Computed values

| crystal | space group | functional | remark | static dielectric constant | measured |
|---|---|---|---|---|---|
| SnMgO2 | No. 11 | PBE | - | 10.1 | - |
| inverse perovskite lithium barium hydride | - | PBEsol | - | 13.9 | - |
| NbTaK2O6 | No. 160 | PBE | - | 49.1 | KTa0.50Nb0.50O3 (alloy): static permittivity = 290 (at 12.5 GHz, 350 nm film on R-plane sapphire, resonant cavity) |
| chalcopyrite AGS | - | PBEsol | doubtful | 10.2 | static permittivity = 8.37 (chalcopyrite) |
| LiNa2N3O6 | No. 44 | PBEsol | - | 14.7 | - |
| GaAl2In3N6 | No. 157 | LDA | doubtful | 11.1 | - |
| Zn5MgS6 | No. 157 | PBEsol | - | 8.5 | - |
| SiV2MoO10 | No. 81 | PBE+D3(BJ) | - | 12.8 | - |